Computed values

harmonic transition-state theory on optB88-vdW//rev-vdW-DF2 run on the reaction Rh(C2H4)Cl2* → RhCl2* + C2H4* on Al/Rh-terminated RhAl(110) (remark: the same calculation in rev-vdW-DF2 missed its lab check on barriers; DFT didn't follow the whole path) finished: log10 of the forward rate constant in s⁻¹ (200 °C) = 7.8, log10 of the forward rate constant in s⁻¹ (300 °C) = 8.8, log10 of the forward rate constant in s⁻¹ (400 °C) = 9.5, log10 of the backward rate constant in s⁻¹ (300 °C, per site at unit coverages) = 5.6
harmonic transition-state theory on optB88-vdW//rev-vdW-DF2 run on Langmuir–Hinshelwood step cyclo[CCH(O)CH2CH2CCHCH2CH](a) + O(a) → cyclo[CCH(O)CH2CH2CCHCHCH](a) + OH(a) over Rh(111) (remark: the same calculation in rev-vdW-DF2 missed its lab check on barriers) finished: log10 of the forward rate constant in s⁻¹ (200 °C, per site at unit coverages) = 0.0, log10 of the forward rate constant in s⁻¹ (300 °C, per site at unit coverages) = 2.3, log10 of the forward rate constant in s⁻¹ (400 °C, per site at unit coverages) = 4.0, log10 of the backward rate constant in s⁻¹ (300 °C, per site at unit coverages) = -1.2
harmonic transition-state theory on RPBE//rev-vdW-DF2 run on CH2C(C)O(ads) → CH2(ads) + CCO(ads) on Ru(10-11) finished: log10 of the forward rate constant in s⁻¹ (200 °C) = 10.3, log10 of the forward rate constant in s⁻¹ (300 °C) = 11.0, log10 of the forward rate constant in s⁻¹ (400 °C) = 11.5, log10 of the backward rate constant in s⁻¹ (300 °C, per site at unit coverages) = 3.6
harmonic transition-state theory on RPBE//rev-vdW-DF2 run on the reaction SiH2Br* → SiHBr* + H* on Si-terminated C49-TiSi2(021) (axes a < c < b) (remark: the barrier may be too low, as DFT didn't follow the whole path) finished: log10 of the forward rate constant in s⁻¹ (200 °C) = 7.7, log10 of the forward rate constant in s⁻¹ (300 °C) = 8.7, log10 of the forward rate constant in s⁻¹ (400 °C) = 9.4, log10 of the backward rate constant in s⁻¹ (300 °C, per site at unit coverages) = 6.5
harmonic transition-state theory on RPBE//rev-vdW-DF2 run on the reaction SiF* + H* → HF* + Si* on Ni/Si-terminated NiSi(010) (axes b < a < c) finished: log10 of the forward rate constant in s⁻¹ (200 °C, per site at unit coverages) = -10.1, log10 of the forward rate constant in s⁻¹ (300 °C, per site at unit coverages) = -6.0, log10 of the forward rate constant in s⁻¹ (400 °C, per site at unit coverages) = -3.1, log10 of the backward rate constant in s⁻¹ (300 °C, per site at unit coverages) = 8.1
harmonic transition-state theory on optB88-vdW//rev-vdW-DF2 run on CH3C(CH)O(ads) → CH3CO(ads) + CH(ads) on Ir(211) (remark: the same calculation in rev-vdW-DF2 missed its lab check on barriers) finished: log10 of the forward rate constant in s⁻¹ (200 °C) = 1.6, log10 of the forward rate constant in s⁻¹ (300 °C) = 3.5, log10 of the forward rate constant in s⁻¹ (400 °C) = 4.9, log10 of the backward rate constant in s⁻¹ (300 °C, per site at unit coverages) = -1.2
harmonic transition-state theory on RPBE//rev-vdW-DF2 run on the reaction Hf(NH2)I2* → HfI2* + NH2* on Hf/N-terminated HfN(100) finished: log10 of the forward rate constant in s⁻¹ (200 °C) = 1.6, log10 of the forward rate constant in s⁻¹ (300 °C) = 3.6, log10 of the forward rate constant in s⁻¹ (400 °C) = 5.0
harmonic transition-state theory on RPBE//rev-vdW-DF2 run on the reaction Al(Me-amd)Cl* → Al(Me-amd)* + Cl* on Al-terminated RuAl(100), Me-amd: N,N'-dimethylacetamidinate finished: log10 of the forward rate constant in s⁻¹ (200 °C) = 7.8, log10 of the forward rate constant in s⁻¹ (300 °C) = 8.9, log10 of the forward rate constant in s⁻¹ (400 °C) = 9.6, log10 of the backward rate constant in s⁻¹ (300 °C, per site at unit coverages) = 10.4